First-principles data

Al$_{2}$PAs (R3m) was studied in GGA-PBEsol, where its orientationally averaged electronic relative permittivity ε$_{r}$,∞ equals 8.819. orthorhombic SiS2 (Ibam) was studied in PBE+D2, where its orientationally averaged electronic relative permittivity ε$_{r}$,∞ equals 4.269 and its zero-frequency electronic refractive index (directional average) equals 2.066. MgCdZn2O4 (Amm2) (-1.2% biaxial strain in the (001) plane) was studied in GGA-PBE (remark: doubtful), where its orientationally averaged electronic relative permittivity ε$_{r}$,∞ equals 5.043 and its zero-frequency electronic refractive index (directional average) equals 2.246. MgO (F-43m) was studied in DFT-LDA, where its orientationally averaged electronic relative permittivity ε$_{r}$,∞ equals 3.006, its zero-frequency electronic refractive index (directional average) equals 1.734 and its birefringence Δn (n$_{e}$ − n$_{o}$) equals 0.000. When MgO (Fm-3m) is measured, the electronic permittivity is 3 (from n squared) and the refractive index is 1.7 (infrared material). tantalum(V) oxide (Cmmm) ((001) biaxial strain, ε = +1.5%) was studied in GGA-PBE, where its orientationally averaged electronic relative permittivity ε$_{r}$,∞ equals 5.476 and its zero-frequency electronic refractive index (directional average) equals 2.340. As measured, unstrained Ta2O5 (phase not stated) has an electronic permittivity of 4.84 (from refractive index squared) and a refractive index of 2.28 (at 400 nm). YTlBr$_{4}$ (Cmmm) (under uniaxial strain of +2.25% in the [001] direction) was studied in GGA-PBEsol, where its orientationally averaged electronic relative permittivity ε$_{r}$,∞ equals 3.833. B1 lead(II) telluride ((110) biaxial strain, ε = -1%) was studied in DFT-LDA (remark: doubtful), where its orientationally averaged electronic relative permittivity ε$_{r}$,∞ equals 29.11 and its zero-frequency electronic refractive index (directional average) equals 5.396. Measurements on PbTe (NaCl type, Fm-3m) find an electronic permittivity of 34 (4.2 K, from magnetoplasma fit, n-type, strip-line magnetoplasma spectroscopy). Measurements on unstrained PbTe (Fm-3m) find a refractive index of 5.67 (n_infinity, electronic long-wavelength limit). orthorhombic barium titanium oxide ((001) plane strained biaxially by +1.5%, remaining dimensions unchanged) was studied in DFT-LDA, where its orientationally averaged electronic relative permittivity ε$_{r}$,∞ equals 5.518 and its zero-frequency electronic refractive index (directional average) equals 2.349. Measurements on unstrained BaTiO3 (P4mm) find an electronic permittivity of 5.76 (approximate, square of visible refractive index 2.4). Measurements on unstrained BaTiO3 (orthorhombic, Amm2) find a refractive index of 2.395 (at 589 nm, least principal value).